Task: estimate the GGA-PBEsol result for GeHf3O8 [#10].
Answer: m_e* 0.52 m₀

Task: estimate the PBE+D3 result for Hg3Zn3S5Se [P3m1].
Answer: m_e* 0.07 m₀

Task: estimate the GGA-PBE result for Ga3Al2P5 [I-4m2] (on the lattice of Ga3Al2As5).
Answer: m_e* 0.09 m₀

Q: What does GGA-PBEsol give for CaCo2ZrO6 [#155] (remark: doubtful: the gap is so narrow that the bands may be inverted)?
A: The m_e* is 3.08 m₀.

Task: estimate the DFT-LDA result for Mg3Zn5O8 [#6] (uniaxially strained by -1% along [001]).
Answer: m_e* 0.24 m₀

Task: estimate the DFT-LDA result for W4S5Se3 [P3m1] (-3% biaxial strain in the (0001) plane, other dimensions held).
Answer: m_e* 0.47 m₀

Task: estimate the GGA-PBEsol result for CaZnTi2O6 [#123].
Answer: m_e* 0.39 m₀

Q: What does GGA-PBEsol give for RbH8InN4 [#85] (under biaxial strain of +0.75% in the (001) plane)?
A: The m_e* is 0.41 m₀.

Task: estimate the GGA-PBEsol result for LiNbS3 [#148] (uniaxially strained by -1.5% along [1-100]) (remark: doubtful).
Answer: m_e* 0.86 m₀

Task: estimate the GGA-PBEsol result for Cd5S2Se2Te [#44] (remark: doubtful: the gap is so narrow that the bands may be inverted).
Answer: m_e* 0.06 m₀

Task: estimate the GGA-PBEsol result for Sr2TiSnO6 [I4/m].
Answer: m_e* 0.63 m₀

Task: estimate the GGA-PBEsol result for SnWO5 [#26].
Answer: m_e* 1.28 m₀

Task: estimate the GGA-PBEsol result for Cu3AgBr4 [#215].
Answer: m_e* 0.11 m₀

Task: estimate the r2SCAN meta-GGA result for Cs2NaAlF6 [Fm-3m].
Answer: m_e* 0.47 m₀

Task: estimate the r²SCAN+rVV10 result for Ag2GeS3 [#9].
Answer: m_e* 0.14 m₀

Task: estimate the GGA-PBEsol result for SrZn2P2 [#164].
Answer: m_e* 0.32 m₀

Task: estimate the DFT-LDA result for K2ZrO3 [#62] (+4.5% [001]/[010] shear strain).
Answer: m_e* 0.52 m₀

Q: What does DFT-LDA give for InNbO4 [P-4m2] (at 6 GPa) (remark: doubtful)?
A: The m_e* is 0.67 m₀.

Q: What does DFT-LDA give for InAl3PAs3 [Pm] (-0.8% uniaxial strain along [001])?
A: The m_e* is 0.27 m₀.

Task: estimate the DFT-LDA result for cubic SrZrO3 [Pm-3m] (at 5 GPa).
Answer: m_e* 0.46 m₀

Q: What does GGA-PBEsol give for MgGeO3 [#155] ((0001) biaxial strain, ε_∥ = +2.4%, ε_⊥ = 0)?
A: The m_e* is 0.28 m₀.

Task: estimate the GGA-PBEsol result for Cs2LiVO4 [#36] ((001) biaxial strain, ε_∥ = +2%, ε_⊥ = 0) (remark: doubtful).
Answer: m_e* 3.97 m₀

Q: What does rev-vdW-DF2 give for SbI3 [#173] (uniaxially strained by -1.2% along [11-20])?
A: The m_e* is 0.42 m₀.

Q: What does GGA-PBEsol give for GaAl5P6 [#8] (under biaxial strain of +2% in the (100) plane)?
A: The m_e* is 0.35 m₀.